First-principles data

When the cubic Ti$_{3}$Sb (110) surface (Ti termination above Ti and Ti) is calculated with r2SCAN, the E$_{vac}$ − E$_{F}$ is 3.42 eV.
We ran r2SCAN on the trigonal La$_{3}$YAl$_{8}$ (10$\bar{1}$1) surface [P3m1, No. 156] (2 Al termination above Al, 2 Al, La and YAl) and found that its E$_{vac}$ − E$_{F}$ is 4.16 eV.